Calculated properties

transition-state theory on HSE06-D3(BJ)//r2SCAN+rVV10 run on OH-terminated amorphous SiO2 (4.1 OH nm⁻²), reaction O-H* + CoCp2 → O-Co(C5H5)* + CpH (CoCp2 = bis(cyclopentadienyl)cobalt) at a full inhibitor layer of (dimethylamino)trimethylsilane (bound by SiMe3(NMe2) + H* → SiC3H9* + C2H7N; 2.8 per nm²), surface cell area 1.45 nm², p = 10 Pa (remark: not checked against measurements; a higher saddle may lie on the way; from a constrained structure, not a true saddle; one patch of a glass that a learned potential made; the slab has a lower form; with estimated vibrations) finished: E_a(from adsorbed state, 250 °C) in the Arrhenius rate law = 3.27 eV, log10(k/s⁻¹) from the adsorbed state at 250 °C = -20.3, log10 of the reaction probability per surface collision at 250 °C = -32.4